Formula & Symmetry & Case & Functional & Remark & Result \\
\hline
trigonal Fe$_{3}$CoSi$_{4}$ & P3 & double counting: fixed, bands: r2scan, kelvin: 600 & r2SCAN+DMFT at 600 K with a fixed double counting, paramagnetic, with an assumed rate for phonons & - & resistivity at 600 K by DMFT 411 μΩ cm \\
cubic Fe$_{5}$O$_{8}$ & P4$_{3}$32 & double counting: following, bands: pbesol, kelvin: 600 & PBEsol+DMFT at 600 K, paramagnetic, with an assumed rate for phonons & - & resistivity at 600 K by DMFT 575 μΩ cm; Seebeck coefficient at 600 K by DMFT 54 μV/K \\
D019 Fe$_{3}$Sn & - & double counting: fixed, bands: r2scan, kelvin: 600 & r2SCAN+DMFT at 600 K with a fixed double counting, paramagnetic, with an assumed rate for phonons & - & resistivity at 600 K by DMFT 134 μΩ cm \\
D019 Co$_{3}$Pt & - & double counting: fixed, bands: r2scan, kelvin: 600 & r2SCAN+DMFT at 600 K with a fixed double counting, paramagnetic, with an assumed rate for phonons & - & resistivity at 600 K by DMFT 40 μΩ cm \\
tetragonal BaCr$_{2}$P$_{2}$ & I4/mmm & double counting: fixed, bands: r2scan, kelvin: 600 & r2SCAN+DMFT at 600 K with a fixed double counting, paramagnetic, with an assumed rate for phonons & - & resistivity at 600 K by DMFT 291 μΩ cm; Seebeck coefficient at 600 K by DMFT -3 μV/K \\
hexagonal LiCoPd$_{2}$ & P$\bar{6}$m2 & double counting: fixed, bands: r2scan, kelvin: 600 & r2SCAN+DMFT at 600 K with a fixed double counting, paramagnetic, with an assumed rate for phonons & - & resistivity at 600 K by DMFT 71 μΩ cm; Seebeck coefficient at 600 K by DMFT -22 μV/K \\
rhombohedral Mg$_{2}$OsTcO$_{6}$ & R3 & double counting: following, bands: r2scan, kelvin: 600 & r2SCAN+DMFT at 600 K, paramagnetic, with an assumed rate for phonons & - & resistivity at 600 K by DMFT 234 μΩ cm; Seebeck coefficient at 600 K by DMFT 16 μV/K \\
cubic Mn$_{13}$Co$_{10}$B$_{6}$ & Fm$\bar{3}$m & double counting: fixed, bands: r2scan, kelvin: 600 & r2SCAN+DMFT at 600 K with a fixed double counting, paramagnetic, with an assumed rate for phonons & - & resistivity at 600 K by DMFT 100 μΩ cm; Seebeck coefficient at 600 K by DMFT -5 μV/K \\
cubic Ta$_{5}$Co$_{24}$ & I$\bar{4}$3m & double counting: fixed, bands: r2scan, kelvin: 600 & r2SCAN+DMFT at 600 K with a fixed double counting, paramagnetic, with an assumed rate for phonons & - & resistivity at 600 K by DMFT 95 μΩ cm \\
cubic Ti$_{4}$V$_{4}$Fe$_{15}$Si$_{9}$ & F$\bar{4}$3m & double counting: fixed, bands: r2scan, kelvin: 600 & r2SCAN+DMFT at 600 K with a fixed double counting, paramagnetic, with an assumed rate for phonons & - & resistivity at 600 K by DMFT 232 μΩ cm \\
orthorhombic Mn$_{2}$CoB & Pnma & double counting: fixed, bands: r2scan, kelvin: 600 & r2SCAN+DMFT at 600 K with a fixed double counting, paramagnetic, with an assumed rate for phonons & - & resistivity at 600 K by DMFT 120 μΩ cm; Seebeck coefficient at 600 K by DMFT 0.0 μV/K \\
orthorhombic SrLaRu$_{2}$O$_{6}$ & Pmn2$_{1}$ & double counting: following, bands: r2scan, kelvin: 600 & r2SCAN+DMFT at 600 K, paramagnetic, with an assumed rate for phonons & - & resistivity at 600 K by DMFT 217 μΩ cm \\
CoNi8 & I4/mmm & double counting: fixed, bands: r2scan, kelvin: 600 & r2SCAN+DMFT at 600 K with a fixed double counting, paramagnetic, with an assumed rate for phonons & - & resistivity at 600 K by DMFT 32 μΩ cm \\
orthorhombic Sr$_{3}$MnV$_{2}$O$_{8}$ & Pmc2$_{1}$ & double counting: following, bands: pbesol, kelvin: 600 & PBEsol+DMFT at 600 K, paramagnetic, with an assumed rate for phonons & with mostly assumed scattering & resistivity at 600 K by DMFT 206 μΩ cm; Seebeck coefficient at 600 K by DMFT -10 μV/K \\
triclinic NaNi$_{4}$O$_{5}$ & P$\bar{1}$ & double counting: following, bands: r2scan, kelvin: 600 & r2SCAN+DMFT at 600 K, paramagnetic, with an assumed rate for phonons & - & resistivity at 600 K by DMFT 454 μΩ cm \\
tetragonal Co$_{5}$Ga$_{8}$ & I4$_{1}$/a & double counting: fixed, bands: r2scan, kelvin: 600 & r2SCAN+DMFT at 600 K with a fixed double counting, paramagnetic, with an assumed rate for phonons & with mostly assumed scattering & resistivity at 600 K by DMFT 182 μΩ cm; Seebeck coefficient at 600 K by DMFT -3 μV/K \\